First-principles data

## HfTiO4 (P-4m2)
DFT (PBE) results
calculated smallest direct gap: 2.462 eV

## ordered Mg0.75Zn0.25O (P3m1, trigonal), +3% biaxial strain parallel to (11-20), zero out-of-plane strain
PBE0 results
calculated smallest direct gap: 4.374 eV